Simulation summary

Task: estimate the PW91 result for AlBN2 (No. 156) (biaxially strained by -2.4% in the (0001) plane) (remark: doubtful: it includes the strain energy of another functional's geometry).
Answer: energy difference ΔE with respect to the unstrained lattice 17.09 meV per atom

Task: estimate the PBEsol+U result for Ti2AgLaO6 (No. 123) (biaxially strained by +2.4% in the (001) plane).
Answer: calculated Eg (direct) 2.489 eV

Task: estimate the r2SCAN result for Au2CsCl3 (No. 63).
Answer: effective mass of electrons 0.69 m0

Q: What does LDA give for AlScY2N4 (No. 25) (cell parameters taken from Y2GaAlN4)?
A: The effective mass of electrons is 0.38 m0.

Task: estimate the GFN1-xTB (tight binding) result for Si5Ge3 (P-43m) (-1% biaxial strain in the (110) plane).
Answer: energy difference ΔE with respect to the unstrained lattice 2.235 meV per atom and average of the two in-plane principal stresses (tension taken as positive) -1.574 GPa

Task: estimate the PET-OMat-S (machine-learned potential) result for HfZrGeN (No. 160).
Answer: atomic volume 15.8 Å^3/atom

Q: What does r2SCAN give for TaVWN3 (Amm2) (+2.4% uniaxial strain along [001])?
A: The atomic volume is 10.1 Å^3/atom.

Q: What does r2SCAN give for YRh2Si2 (I4/mmm) (at 6 GPa)?
A: The atomic volume is 15.7 Å^3/atom.